[r2SCAN molecular dynamics] Si(100)-(2×1):H surface (initially one H per dimer atom) with HF added at a coverage of 0.8 nm⁻², recoil ejection of SiHF from the surface, whole SiHF group kicked along the outward surface normal, 2 Si–Si bonds to the surface, group's Si atom 1.34 Å below the topmost atom, 1.18 nm² cell, 0 K (remark: this method missed its lab check on differences between elements' cohesive energies; the threshold for a recoil of one of its atoms alone could be quite different): energy threshold for recoil-induced ejection (E_thr) = 5.97 eV, recoil threshold in units of the frozen-atom removal energy = 1.34
[r2SCAN molecular dynamics] H/Si0.5Ge0.5(100)-(2×1) (1 H per dimer atom) + HCl (1.6 nm⁻²), recoil ejection of Cl from the surface, outermost Cl atom with 1 Cl-Si bond to the surface, recoil along the outward surface normal, 1.22 nm² cell, 0 K (remark: not checked against measurements): energy threshold for recoil-induced ejection (E_thr) = 4.83 eV, recoil threshold in units of the frozen-atom removal energy = 1.17
[r2SCAN molecular dynamics] α-cristobalite SiO2(101) with 4.9 F per nm², recoil ejection of O from the surface, kick 50° from the outward normal at a random open azimuth to the O atom, which has 2 O-Si bonds to the surface and lies 1.42 Å below the highest atom, 1.63 nm² cell at 0 K (remark: not checked against measurements; it probably has to squeeze past another atom): energy threshold for recoil-induced ejection (E_thr) = 13.7 eV, recoil threshold in units of the frozen-atom removal energy = 1.44
[r2SCAN molecular dynamics] initially bare Cu(100), then modified (added Cl: 1.0 per nm²), recoil ejection of Cl from the surface, kick along the outward normal to the Cl atom, which has 4 Cl-Cu bonds to the surface and is outermost, 1.01 nm² cell at 0 K (remark: this method missed its lab check on differences between elements' cohesive energies; the fragment may still share charge with the slab where its flight was stopped): energy threshold for recoil-induced ejection (E_thr) = 3.67 eV, recoil threshold in units of the frozen-atom removal energy = 1.02
[r2SCAN molecular dynamics] bare (111) face of Al, recoil ejection of Al from the surface, kick 50° from the outward normal at a random open azimuth to the Al atom, which has 9 Al-Al bonds to the surface and is outermost, 0.83 nm² cell at 0 K (remark: this method missed its lab check on differences between elements' cohesive energies; it probably has to squeeze past another atom): energy threshold for recoil-induced ejection (E_thr) = 6.39 eV, recoil threshold in units of the frozen-atom removal energy = 1.52
[r2SCAN molecular dynamics] β-phase Si3N4(0001) functionalized with 6.0 OH nm⁻² and 6.0 NH nm⁻², recoil ejection of H from the surface, H recoil perpendicular to and away from the surface, site 0.07 Å below the outermost atom, 1 H–O surface bond, cell area 1.50 nm², 0 K (remark: not checked against measurements): energy threshold for recoil-induced ejection (E_thr) = 7.31 eV, recoil threshold in units of the frozen-atom removal energy = 1.42
[r2SCAN molecular dynamics] initially bare TiN(100), then modified (added F: 8.4 per nm²), recoil ejection of F from the surface, kick along the outward normal to the F atom, which has 1 F-Ti bond to the surface and is outermost, 0.71 nm² cell at 0 K (remark: not checked against measurements): energy threshold for recoil-induced ejection (E_thr) = 6.32 eV, recoil threshold in units of the frozen-atom removal energy = 1.09
[r2SCAN molecular dynamics] rearranged form of bare β-Ga2O3(010), recoil ejection of O from the surface, topmost O, bonded to 2 Ga atoms of the slab, initial velocity along the outward normal, 1.37 nm² supercell, T = 0 K (remark: not checked against measurements): energy threshold for recoil-induced ejection (E_thr) = 8.06 eV, recoil threshold in units of the frozen-atom removal energy = 1.27